DD-r²SCAN gives Ga on Si's site next to interstitial K in alpha-quartz SiO2 [P3221] (in its lowest form at each charge) (remark: depends on the cell's size; not checked against measurements) a pressure coefficient of the (+1/0) charge transition level with respect to the valence band edge of 27 meV/GPa and a pressure coefficient of the depth of the (+1/0) charge transition level below the conduction band edge of 102 meV/GPa.

HSEsol predicts that a H–Sr defect pair (H_i–Sr_La) in rhombohedral LaAlO3 (minimum-energy configuration at every charge state) (remark: rough, as the host's stress is far from linear; the pair may not be bound; depends on the cell's size; not checked against measurements) has a pressure coefficient of the (0/-2) charge transition level with respect to the valence band edge of 12 meV/GPa and a pressure coefficient of the depth of the (0/-2) charge transition level below the conduction band edge of -23 meV/GPa.